- Hg3SnSe2Te2 (P4mm): PET-OMat-S (machine-learned potential) (remark: doubtful: it relaxed to a cell whose proportions differ from the given one's by over 8%) ΔEf -0.13 eV atom⁻¹
- LiO₂Cl (Cmcm): LDA (remark: doubtful: it includes the strain energy of another functional's geometry) ΔEf -0.98 eV atom⁻¹
- Hf3Si5Ge (C2): r²SCAN Debye temperature from elastic constants 470.3 K
- V₇Ni (Im3̄m): r2SCAN+rVV10 density of states within about 0.2 eV of the Fermi energy 1.220 states/eV per atom
- HfTi₅Sn₂O (Cm): HSE06 density of states within about 0.2 eV of the Fermi energy 0.562 states/eV per atom
- Fe2Ni (Immm), +2% biaxial strain in the (010) plane: AM05 density of states within about 0.2 eV of the Fermi energy 0.864 states/eV per atom, avg. Fermi velocity vF 2.994 10⁵ m/s, electron spin polarization in an energy window around EF -62.46 %, largest local spin magnetic moment μ_spin 2.560 Bohr magnetons
- Ir₃Co (C2/m), parallel spins: LDA (remark: doubtful) atomic volume 13.1 A^3/atom
- Co₄P₄Se₃S (R3), (112̄0) in-plane biaxial strain of +3%: SCAN0 calculated min. direct gap 2.955 eV